Simulation summary

r2SCAN+U predicts that EuCrF5 (P21/c) has a DOS(EF) of 0.68 per eV per atom.

r²SCAN predicts that BaAcPd2P2 (P-3m1) has a mean Bader charge on barium atoms of 1.32 e, a mean Bader charge on actinium atoms of 1.84 e, a mean Bader charge on palladium atoms of -0.54 e and a mean Bader charge on phosphorus atoms of -1.04 e.

r²SCAN gives LaY2Cu4Ga2 (C2/m) a principal EFG component Vzz at the Ga site of 2.42 ×10²¹ V/m², a Ga quadrupolar asymmetry parameter ηQ of 0.24, a size of the Ga NMR quadrupolar coupling CQ of 10.0 MHz and a highest Ga NQR frequency of 5.06 MHz.

r²SCAN predicts that SrMg6Zn2 (P4/mmm) has a CIE 1976 lightness of 91, a CIE 1976 a* coordinate of 0.00, a CIELAB yellow-blue coordinate b* of -3 and a CIELAB chroma C* of 3.